DFT results

We ran Boltzmann equation in r²SCAN+rVV10 on ordered Mg$_{0.75}$Zn$_{0.25}$Se (Pmn2$_1$, no. 31) (temperature: 300) and found that its average lattice thermal conductivity at 300 K (r2SCAN+rVV10) is 11.91 W/(m·K), its lattice contribution to the thermal conductivity along the least conducting axis at 300 K, calculated by solving the BTE with the r²SCAN functional is 11.52 W/(m·K), its max/min LTC anisotropy at 300 K (DFT-r2SCAN + BTE) is 1.07, its mean ratio of phonon line width to phonon frequency at 300 K (DFT-BTE, r2SCAN) is 0.81 % and its coherence fraction κ$_C$/(κ$_P$ + κ$_C$) at 300 K from r2SCAN BTE calculations is 1.07 %.
When the (110) surface of yttrium gallium oxide (Y$_4$Ga$_2$O) (Cmce, no. 64) is calculated with r2SCAN, the work function Φ is 3.8 eV.
We ran vdW-DF3-opt2 on Nd$_3$N$_2$Cl (P6$_3$/mmc, no. 194) and found that its crystallographic density D$_x$ is 7.17 g/cm^3, its formation energy with respect to competing phases is -8 meV atom⁻¹ and its DOS at the Fermi level is 0.27 per eV per atom.
When Cu$_2$HgSiSeS$_3$ (Cm, no. 8) (temperature: 300) is calculated with Boltzmann equation in PET-MAD, on a structure that the potential relaxed and DFT didn't, the ratio of coherences' conductivity κ$_C$ to total lattice thermal conductivity at 300 K (Boltzmann equation, machine-learned force field) is 9.81 %, the 4ph share of the total scattering rate of heat-carrying phonons at 300 K (phonon BTE with an ML potential) is 19.7 %, the phonon mean-free-path at a normalised accumulated thermal conductivity of 0.5 at 300 K (Peierls–Boltzmann equation, ML interatomic potential) is 22.2 nm, the κ$_{lat}$ (a axis, 300 K, MLIP-BTE) is 1.31 W/(m·K), the bb component of the lattice thermal conductivity tensor at 300 K (BTE with MLIP force constants) is 1.33 W/(m·K) and the lattice thermal conductivity κ$_L$ in the c direction at 300 K from the phonon BTE with a machine learning interatomic potential is 1.06 W/(m·K).
When tetragonal TlSe (I4/mcm) is calculated with r2SCAN, the r2SCAN high-frequency relative permittivity is 10.72. Measurements on it find an electronic permittivity of 12.
When intermetallic NiIr$_3$ (I4/mmm, no. 139) is calculated with r2SCAN, the average volume per atom is 13 Å3/atom.
When the (112) face of CuNi2B (C2/m) (non-spin-polarized) is calculated with r2SCAN, the work function Φ is 5.1 eV.
We ran r2SCAN on intermetallic Zr$_3$Ir(210) surface (I$\bar{4}$2m, no. 121) and found that its surface energy per unit area is 1.8 J/m².
We ran r²SCAN, with independent particles on Sc$_6$SbO$_{12}$ (R$\bar{3}$, no. 148) and found that its Im(ñ) of the film at 248 nm is 0.07 and its refractive index n of the film at 248 nm is 2.52.
When NiTe$_2$O$_5$ (Pnma, no. 62) is calculated with r²SCAN+U, the crystallographic density D$_x$ is 5.68 g/cm^3 and the formation energy with respect to competing phases is 8 meV atom⁻¹. Experimentally, it has a density of 5.71 g/cm³ (single crystal).
We ran r2SCAN on zinc beryllium selenide (ZnBe$_3$Se$_4$) (R3m, no. 160) and found that its average volume per atom is 19 Å3/atom.
When lanthanum selenide (La$_5$Se$_7$) (C2/m, no. 12) is calculated with r2SCAN, the average volume per atom is 30 Å3/atom.
We ran r²SCAN+rVV10 on La$_5$Sb$_4$Te (Immm, no. 71) and found that its crystallographic density D$_x$ is 6.28 g/cm^3, its formation energy with respect to competing phases is 3 meV atom⁻¹, its cohesive energy (E$_{coh}$) is 5.10 eV/atom and its DOS at the Fermi level is 0.27 per eV per atom.
We ran r2SCAN on the (101) surface of manganese iron silicide (MnFeSi$_2$) (P2$_1$, no. 4) and found that its work function Φ is 5.0 eV.
When cadmium zinc tin arsenide (CdZnSn$_2$As$_4$) (I$\bar{4}$, no. 82) is calculated with r²SCAN+rVV10, the r2SCAN-BTE κ$_l$ ∥ a at 300 K is 10.27 W/(m·K), the b-axis lattice thermal conductivity at 300 K from the Boltzmann transport equation with r2SCAN is 10.27 W/(m·K), the κ$_L$ along c at 300 K (r2SCAN-BTE) is 10.30 W/(m·K), the phonon mean free path at which the normalized cumulative κ$_L$ reaches 0.5 (BTE with r2SCAN, T = 300 K) is 272.2 nm, the average lattice thermal conductivity κ$_L$ at 300 K without isotope scattering (Boltzmann transport equation, r2SCAN) is 10.44 W/(m·K) and the relative weight of four-phonon processes in the scattering of heat-conducting phonons at 300 K (r2SCAN Boltzmann transport) is 15.0 %.
We ran PBEsol on Ga$_2$AlAsTe$_3$ (Cm, no. 8) (carriers: holes, per-atom: 0.1) and found that its SC transition temperature (hole-doped, 0.1 h⁺/atom) is 5.0 K, its superconducting critical temperature T$_c$ at a hole doping of 0.1 per atom (anisotropic theory) is 5.6 K, its λ$_{ep}$ (hole-doped, 0.1 h⁺/atom) is 0.95 and its electron-phonon-coupling-weighted log-average phonon energy at a hole concentration of 0.1 per atom is 7.0 meV.